First-principles data

compound	system	functional	remark	O 1s core-level shift with respect to the mean binding energy in the interior of a-SiO2 without the defect [eV]
SiO2 on Si(001) (model 3)	O atom (bonded to 2 Si at 1.61 Å with an angle of 140°; 3.6 Å from the defect's centre; 3.0 Å into the amorphous SiO2 from the interface) at a Si dangling bond (backed by three Si, a centre of the Pb family) with added SH (charge 0; 0.3 Å into the amorphous SiO2 from the interface) in a stack	HSE06 ΔSCF	atoms' shifts narrowly missed their lab check; one small model of the interface	-0.35